{"compound": "Ce₃LaRb₄Se₈", "space_group": "R-3m, no. 166", "method": "r²SCAN+rVV10", "conduction-band density-of-states effective mass [m_e]": 12, "conduction band effective density of states N_c at 300 K [cm⁻³]": 1e+21, "spacing of the two lowest conduction bands in the spin channel of the CBM [eV]": 0.00, "energy of the opposite-spin conduction band minimum above the CBM [eV]": 0.05, "hole DOS effective mass [m_e]": 21, "N_V (300 K) [cm⁻³]": 2.4e+21}
{"compound": "Cl₈H₂NaRu", "space_group": "C2/m, no. 12", "method": "r²SCAN+rVV10", "conduction-band density-of-states effective mass [m_e]": 4.8, "conduction band effective density of states N_c at 300 K [cm⁻³]": 2.6e+20, "spacing of the two lowest conduction bands in the spin channel of the CBM [eV]": 0.09, "effective mass of a hole (m*_h) [m_e]": 2.1, "hole DOS effective mass [m_e]": 3.6, "N_V (300 K) [cm⁻³]": 1.7e+20}
{"compound": "S₆Tl₃TmY₂", "space_group": "C2/m, no. 12", "method": "r²SCAN+rVV10", "conduction-band density-of-states effective mass [m_e]": 2.0, "conduction band effective density of states N_c at 300 K [cm⁻³]": 7.1e+19, "gap to the next-higher conduction band [eV]": 0.19, "effective mass of a hole (m*_h) [m_e]": 0.36, "hole DOS effective mass [m_e]": 0.41, "N_V (300 K) [cm⁻³]": 6.6e+18}
{"compound": "Ba₂GaLaS₅", "space_group": "P-1, no. 2", "method": "r²SCAN+rVV10", "conduction-band density-of-states effective mass [m_e]": 0.76, "conduction band effective density of states N_c at 300 K [cm⁻³]": 1.7e+19, "gap to the next-higher conduction band [eV]": 0.74, "effective mass of a hole (m*_h) [m_e]": 1.6, "hole DOS effective mass [m_e]": 2.5, "N_V (300 K) [cm⁻³]": 1e+20}
{"compound": "SrVO2(SeO3)F", "space_group": "Pbca", "method": "DFT-r2SCAN", "conduction-band density-of-states effective mass [m_e]": 33, "conduction band effective density of states N_c at 300 K [cm⁻³]": 4.7e+21, "gap to the next-higher conduction band [eV]": 0.00, "effective mass of a hole (m*_h) [m_e]": 3.6, "hole DOS effective mass [m_e]": 3.2, "N_V (300 K) [cm⁻³]": 1.4e+20}
{"compound": "Cs3TlCo2F8", "space_group": "P-3m1", "method": "r²SCAN+U", "conduction-band density-of-states effective mass [m_e]": 4.6, "conduction band effective density of states N_c at 300 K [cm⁻³]": 2.5e+20, "spacing of the two lowest conduction bands in the spin channel of the CBM [eV]": 0.29, "hole DOS effective mass [m_e]": 43, "N_V (300 K) [cm⁻³]": 7e+21, "spacing between the uppermost valence band and the next one of like spin [eV]": 0.00}
{"compound": "CeO₄Rb₄", "space_group": "P-1, no. 2", "method": "DFT-r2SCAN", "conduction-band density-of-states effective mass [m_e]": 2.4, "conduction band effective density of states N_c at 300 K [cm⁻³]": 9.3e+19, "gap to the next-higher conduction band [eV]": 0.05, "effective mass of a hole (m*_h) [m_e]": 7.7, "hole DOS effective mass [m_e]": 7.8, "N_V (300 K) [cm⁻³]": 5.4e+20}
{"compound": "NaPuWO4(SO4)", "space_group": "I-4", "method": "DFT-r2SCAN", "conduction-band density-of-states effective mass [m_e]": 3.4, "conduction band effective density of states N_c at 300 K [cm⁻³]": 1.5e+20, "spacing of the two lowest conduction bands in the spin channel of the CBM [eV]": 0.10, "energy of the opposite-spin conduction band minimum above the CBM [eV]": 1.12, "effective mass of a hole (m*_h) [m_e]": 42, "hole DOS effective mass [m_e]": 19}
{"compound": "CsHgGa2I8", "space_group": "P-3", "method": "r²SCAN+rVV10", "conduction-band density-of-states effective mass [m_e]": 0.46, "conduction band effective density of states N_c at 300 K [cm⁻³]": 7.9e+18, "spacing of the two lowest conduction bands in the spin channel of the CBM [eV]": 1.52, "effective mass of a hole (m*_h) [m_e]": 3.1, "hole DOS effective mass [m_e]": 6.8, "N_V (300 K) [cm⁻³]": 4.4e+20}
{"compound": "K₂S₆Sb₂Ti", "space_group": "C2/m, no. 12", "method": "r²SCAN+rVV10", "conduction-band density-of-states effective mass [m_e]": 7.4, "conduction band effective density of states N_c at 300 K [cm⁻³]": 5.1e+20, "gap to the next-higher conduction band [eV]": 0.03, "effective mass of a hole (m*_h) [m_e]": 0.27, "hole DOS effective mass [m_e]": 1.1, "N_V (300 K) [cm⁻³]": 2.8e+19}
{"compound": "Na₃O₁₂Sc₂V₃ garnet", "method": "DFT-r2SCAN", "conduction-band density-of-states effective mass [m_e]": 3.7, "conduction band effective density of states N_c at 300 K [cm⁻³]": 1.8e+20, "gap to the next-higher conduction band [eV]": 0.00, "effective mass of a hole (m*_h) [m_e]": 4.1, "hole DOS effective mass [m_e]": 4.9, "N_V (300 K) [cm⁻³]": 2.7e+20}
{"compound": "C₁₅H₁₄BrN₃O₂S", "space_group": "P-1, no. 2", "method": "r²SCAN+rVV10", "conduction-band density-of-states effective mass [m_e]": 5.3, "conduction band effective density of states N_c at 300 K [cm⁻³]": 3.1e+20, "gap to the next-higher conduction band [eV]": 0.12, "effective mass of a hole (m*_h) [m_e]": 8.0, "hole DOS effective mass [m_e]": 7.9, "N_V (300 K) [cm⁻³]": 5.6e+20}
{"compound": "CaLi₂Te₄Th", "space_group": "P2/m, no. 10", "method": "r²SCAN+rVV10", "conduction-band density-of-states effective mass [m_e]": 0.77, "conduction band effective density of states N_c at 300 K [cm⁻³]": 1.7e+19, "gap to the next-higher conduction band [eV]": 1.01, "effective mass of a hole (m*_h) [m_e]": 0.81, "hole DOS effective mass [m_e]": 2.0, "N_V (300 K) [cm⁻³]": 7.3e+19}
{"compound": "C6H12N2O4Pd", "space_group": "P-1", "method": "r²SCAN+rVV10", "conduction-band density-of-states effective mass [m_e]": 9.8, "conduction band effective density of states N_c at 300 K [cm⁻³]": 7.7e+20, "gap to the next-higher conduction band [eV]": 0.01, "effective mass of a hole (m*_h) [m_e]": 46, "hole DOS effective mass [m_e]": 19, "N_V (300 K) [cm⁻³]": 2.1e+21}
{"compound": "C₁₂H₉NO₄S₂", "space_group": "P-1, no. 2", "method": "r²SCAN+rVV10", "conduction-band density-of-states effective mass [m_e]": 4.4, "conduction band effective density of states N_c at 300 K [cm⁻³]": 2.3e+20, "gap to the next-higher conduction band [eV]": 0.08, "effective mass of a hole (m*_h) [m_e]": 3.2, "hole DOS effective mass [m_e]": 5.4, "N_V (300 K) [cm⁻³]": 3.2e+20}
{"compound": "PbTbCuSe3", "space_group": "Pnma", "method": "DFT-r2SCAN", "conduction-band density-of-states effective mass [m_e]": 2.6, "conduction band effective density of states N_c at 300 K [cm⁻³]": 1e+20, "gap to the next-higher conduction band [eV]": 0.00, "effective mass of a hole (m*_h) [m_e]": 1.0, "hole DOS effective mass [m_e]": 1.2, "N_V (300 K) [cm⁻³]": 3.4e+19}
{"compound": "C₁₃H₁₇NO₃SSe₂", "space_group": "P-1, no. 2", "method": "r²SCAN+rVV10", "conduction-band density-of-states effective mass [m_e]": 4.9, "conduction band effective density of states N_c at 300 K [cm⁻³]": 2.8e+20, "gap to the next-higher conduction band [eV]": 0.01, "hole DOS effective mass [m_e]": 15, "N_V (300 K) [cm⁻³]": 1.4e+21, "energy offset between the first and second valence bands [eV]": 0.16}
{"compound": "TiS2", "space_group": "I4/m", "method": "DFT-r2SCAN", "conduction-band density-of-states effective mass [m_e]": 3.1, "conduction band effective density of states N_c at 300 K [cm⁻³]": 1.4e+20, "gap to the next-higher conduction band [eV]": 0.02, "effective mass of a hole (m*_h) [m_e]": 0.35, "hole DOS effective mass [m_e]": 0.52, "N_V (300 K) [cm⁻³]": 9.3e+18}
{"compound": "AlCs₂H₆Na", "space_group": "Fm-3m, no. 225", "method": "DFT-r2SCAN", "conduction-band density-of-states effective mass [m_e]": 0.40, "conduction band effective density of states N_c at 300 K [cm⁻³]": 6.3e+18, "gap to the next-higher conduction band [eV]": 3.45, "effective mass of a hole (m*_h) [m_e]": 1.6, "hole DOS effective mass [m_e]": 3.0, "N_V (300 K) [cm⁻³]": 1.3e+20}
{"compound": "AlBeF₅", "space_group": "C2/c, no. 15", "method": "DFT-r2SCAN", "conduction-band density-of-states effective mass [m_e]": 0.60, "conduction band effective density of states N_c at 300 K [cm⁻³]": 1.2e+19, "gap to the next-higher conduction band [eV]": 3.52, "effective mass of a hole (m*_h) [m_e]": 5.1, "hole DOS effective mass [m_e]": 8.0, "N_V (300 K) [cm⁻³]": 5.7e+20}
{"compound": "GaSe₂Te", "space_group": "P1, no. 1", "method": "r²SCAN+rVV10", "conduction-band density-of-states effective mass [m_e]": 0.79, "conduction band effective density of states N_c at 300 K [cm⁻³]": 1.8e+19, "gap to the next-higher conduction band [eV]": 1.00, "effective mass of a hole (m*_h) [m_e]": 1.6, "hole DOS effective mass [m_e]": 2.7, "N_V (300 K) [cm⁻³]": 1.1e+20}
{"compound": "Cl₆CsFe₂", "space_group": "C2, no. 5", "method": "r²SCAN+U+rVV10", "conduction-band density-of-states effective mass [m_e]": 9.9, "conduction band effective density of states N_c at 300 K [cm⁻³]": 7.8e+20, "spacing of the two lowest conduction bands in the spin channel of the CBM [eV]": 0.00, "effective mass of a hole (m*_h) [m_e]": 19, "hole DOS effective mass [m_e]": 11, "N_V (300 K) [cm⁻³]": 8.6e+20}
{"compound": "AsCuLa₂S₅", "space_group": "Cmc2₁, no. 36", "method": "DFT-r2SCAN", "conduction-band density-of-states effective mass [m_e]": 0.83, "conduction band effective density of states N_c at 300 K [cm⁻³]": 1.9e+19, "gap to the next-higher conduction band [eV]": 0.15, "effective mass of a hole (m*_h) [m_e]": 0.79, "hole DOS effective mass [m_e]": 1.2, "N_V (300 K) [cm⁻³]": 3.2e+19}
{"compound": "C₁₄H₁₅NO₄", "space_group": "P-1, no. 2", "method": "r²SCAN+rVV10", "conduction-band density-of-states effective mass [m_e]": 11, "conduction band effective density of states N_c at 300 K [cm⁻³]": 9.6e+20, "gap to the next-higher conduction band [eV]": 0.00, "effective mass of a hole (m*_h) [m_e]": 3.5, "hole DOS effective mass [m_e]": 3.6, "N_V (300 K) [cm⁻³]": 1.7e+20}